First-principles data

- non-crystalline SiO2 bearing 4.1 fluorine atoms per nm², etch step (*O)2SiF2 + CF4(g) → (*O)SiF3 + *OCF3 (CF4 breaking the Si-O back bond), at the Si that starts bonded to F at 1.56, F at 1.58, O at 1.60 and O at 1.61 Å, whose 1.61 Å bond breaks, 1.45 nm² cell: r2SCAN+rVV10 (remark: one patch of a glass that a learned potential made; one site of one small amorphous model; the surface is metastable, as it has a lower form) bond length d_Si–F in the product for the bond formed in the reaction 1.57 angstrom, bond length d_O–C in the product for the bond formed in the reaction 1.36 angstrom